DFT results

Q: What does GGA-PBEsol give for Pt2SOTe2 [Cm]?
A: The computed bandgap is 0.00 eV.

Q: What does GGA-PBEsol give for Sc2RuPt [P4/mmm] (biaxially strained by +3% in the (100) plane)?
A: The strain energy is 27.19 meV atom⁻¹ and the mean in-plane stress σ_∥ (positive = tensile) is 8.521 GPa.

Task: estimate the r²SCAN result for BeZnTe2 [I-42d].
Answer: hole effective mass m_h* harmonically averaged over directions 0.275 m_e and energy relative to the P-4m2 phase -12.32 meV atom⁻¹

Task: estimate the PBEsol+SOC result for CaAg5 [P6/mmm].
Answer: mean atomic volume 20.1 Å^3/atom

Task: estimate the GGA-PBEsol result for B4AlN2As3 [R3m] (remark: without LO-TO splitting).
Answer: ω_max(Γ) 1039 cm-1

Task: estimate the rVV10 result for Ti2SnSe6 [P-3m1] (remark: without LO-TO splitting).
Answer: ω_max(Γ) 263 cm-1

Q: What does r²SCAN give for SnAs3 [Pmm2]?
A: The electronic DOS in a window of about ±0.4 eV centered on the Fermi energy is 0.360 states/eV per atom and the largest normal-mode wavenumber at the simulation cell's Brillouin-zone center is 230.1 cm-1.

Q: What does OFR2 give for TlHfS2Cl [P21/m] (+3% strain applied along the [010] axis)?
A: The mean atomic volume is 25.7 Å^3/atom.

Task: estimate the r²SCAN result for ScPt8 [I4/mmm] (remark: without LO-TO splitting).
Answer: ω_max(Γ) 258 cm-1

Task: estimate the rVV10 result for Ge2TiNbO6 [R3] (remark: without LO-TO splitting).
Answer: ω_max(Γ) 631 cm-1

Q: What does PET-OMAD-S (machine-learned potential) give for TiAg2In [Fm-3m] (remark: without LO-TO splitting)?
A: The ω_max(Γ) is 180 cm-1.

Q: What does MS1 give for BeHF [I212121] (-2% biaxial strain in the (100) plane)?
A: The mean atomic volume is 10.4 Å^3/atom.

Q: What does DSH give for ordered GaMo0.5W0.5O4F [P-4m2] (+0.8% strain applied along the [100] axis)?
A: The computed bandgap is 6.67 eV.

Task: estimate the LDA result for CuZr2Sb3 [P-4m2].
Answer: electronic DOS in a window of about ±0.2 eV centered on the Fermi energy 0.584 states/eV per atom

Task: estimate the HSE06 result for Nb4InC2P [P-6m2].
Answer: electronic DOS in a window of about ±0.2 eV centered on the Fermi energy 0.369 states/eV per atom

Q: What does MEAM (force field) give for gamma′-Pt3Al (-1.5% strain applied along the [111] axis) (remark: without LO-TO splitting)?
A: The ω_max(Γ) is 376 cm-1.

Task: estimate the evGW@r2SCAN result for ScAlB2N4 [Pm].
Answer: computed bandgap 4.17 eV

Q: What does PET-OMAD-S (machine-learned potential) give for Ba2SrSi6 [R-3]?
A: The bulk elastic modulus is 52 GPa.

Task: estimate the HSE06 result for MgCd2S2Se [Imm2].
Answer: computed bandgap 2.42 eV

Task: estimate the HSE06 result for CaZn2P2 [P-3m1].
Answer: computed bandgap 1.56 eV

Q: What does r2SCAN+SOC give for Ti6Cd2Cu [Fmmm]?
A: The computed bandgap is 0.00 eV.

Task: estimate the GGA-PBEsol result for Hf2AlN [R-3m].
Answer: electron-phonon resistivity at 300 K 21.9 μΩ-cm

Q: What does MS-B86bl give for orthorhombic KNbO3?
A: The computed minimum direct energy gap is 3.593 eV.

Q: What does HISS give for Cu4Ni2Sn3Sb3 [R32] (biaxially strained by +2% in the (11-20) plane)?
A: The electronic DOS in a window of about ±0.4 eV centered on the Fermi energy is 0.313 states/eV per atom and the mean in-plane stress σ_∥ (positive = tensile) is 2.135 GPa.